Simulation summary

Q: What does RPBE//r²SCAN+rVV10 give for the reaction CrCl2* + F* + HCl(g) → CrCl3* + HF(g) at a top Cr atom (originally bonded to 5 F) on CrF3(01-12) (5-fold-coordinated site) (simulation cell with a 1.27 nm² cross-section parallel to the surface) (remark: not checked against measurements; a state may be metastable)?
A: The reaction energy of ligand uptake is 1.02 eV.

Q: What does RPBE//r²SCAN+rVV10 give for the reaction In* + NMe3(g) → In(NMe3)* at a top In atom (originally bonded to 6 F) on (01-12) facet of InF3 (simulation cell with a 1.17 nm² cross-section parallel to the surface) (remark: not checked against measurements; a state may be metastable)?
A: The reaction energy of ligand uptake is -0.25 eV.

Task: estimate the RPBE//r²SCAN+rVV10 result for the reaction Hf(OiPr)* + F* + iPrOH(g) → Hf(OiPr)2* + HF(g) at a top Hf atom (originally bonded to 6 F; already out on the surface, 6.3 Å from its lattice site) on fluorinated monoclinic HfO2(-111), with 18.3 F per nm² (in a rebuilt form of the surface, 1.31 nm² cell) (remark: not checked against measurements; a state may be metastable; includes a rearrangement of the surface; the surface has many rebuilt forms, and lower ones may exist; the surface is metastable, as it has a lower form).
Answer: reaction energy of ligand uptake 0.52 eV

Q: What does r²SCAN+rVV10 give for the reaction Fe* + Cl* + CH4(g) → Fe(CH3)* + HCl(g) at a top Fe atom (originally bonded to 5 Cl) on (10-14) facet of FeCl2 (simulation cell with a 1.50 nm² cross-section parallel to the surface) (remark: not checked against measurements)?
A: The reaction energy of ligand uptake is 2.46 eV.

Q: What does RPBE//r²SCAN+rVV10 give for the reaction Sn(CH3COO)* + F* + CH3COOH(g) → Sn(CH3COO)2* + HF(g) at a top Sn atom (originally bonded to 6 F) on (001) facet of SnF4 (simulation cell with a 1.65 nm² cross-section parallel to the surface) (remark: not checked against measurements)?
A: The reaction energy of ligand uptake is 0.68 eV.

Task: estimate the r²SCAN+rVV10 result for the reaction Y(OCH3)2* + F* + Si(CH3)3(OCH3)(g) → Y(OCH3)3* + SiF(CH3)3(g) at a top Y atom (originally bonded to 3 O and 3 F) on fluorinated Y2O3(111) surface of the bixbyite phase at a F coverage of 3.1 nm⁻² (simulation cell with a 1.94 nm² cross-section parallel to the surface) (remark: not checked against measurements).
Answer: reaction energy of ligand uptake 0.04 eV

Task: estimate the ωB97M-V//r²SCAN+rVV10 result for the reaction Li* + PEt3(g) → Li(PEt3)* at a top Li atom (originally bonded to 5 F) on (100) facet of LiF (simulation cell with a 1.18 nm² cross-section parallel to the surface) (remark: not checked against measurements).
Answer: reaction energy of ligand uptake -0.56 eV

Task: estimate the HSE06-D3(BJ)//r²SCAN+rVV10 result for the reaction Ti(OiPr)3* + iPrOH(g) → Ti(OiPr)4* + H* (on O) at a top Ti atom (originally bonded to 5 O) on bare (110) surface of rutile TiO2 (simulation cell with a 1.15 nm² cross-section parallel to the surface) (remark: not checked against measurements; a state may be metastable; crowded by its periodic images; sensitive to the slab's thickness).
Answer: reaction energy of ligand uptake -0.42 eV

Q: What does r²SCAN+rVV10 give for the reaction Hf* + F* + HNMe2(g) → Hf(NMe2)* + HF(g) at a top Hf atom (originally bonded to 6 F) on (-111) facet of HfF4 (simulation cell with a 1.78 nm² cross-section parallel to the surface) (remark: not checked against measurements)?
A: The reaction energy of ligand uptake is 0.74 eV.

Q: What does r²SCAN+rVV10 give for the reaction La* + Cl* + Hdmae(g) → La(dmae)* + HCl(g) (dmae = 2-dimethylaminoethoxide) at a top La atom (originally bonded to 8 Cl) on (10-10) facet of LaCl3 (simulation cell with a 1.96 nm² cross-section parallel to the surface) (remark: not checked against measurements)?
A: The reaction energy of ligand uptake is -0.28 eV.

Q: What does RPBE//r²SCAN+rVV10 give for the reaction Si* + CH3SH(g) → Si(SCH3)* + H* (on O) at a top Si atom (originally bonded to 4 O) on a-SiO2 carrying 1.4 free OH nm⁻² (simulation cell with a 1.45 nm² cross-section parallel to the surface) (remark: not checked against measurements; a state may be metastable; another Si also takes a fifth neighbour, which the equation doesn't show; one patch of a glass that a learned potential made; the site is in a strained three-membered ring; the surface is metastable, as it has a lower form)?
A: The reaction energy of ligand uptake is -0.26 eV.

Q: What does r²SCAN+rVV10 give for the reaction LaCl3(NH3)* + NH3(g) → LaCl3(NH3)2* at a top La atom (originally bonded to 6 O) on clean hexagonal La2O3(0001) surface (simulation cell with a 1.20 nm² cross-section parallel to the surface) (remark: not checked against measurements; a state may be metastable)?
A: The reaction energy of ligand uptake is -0.47 eV.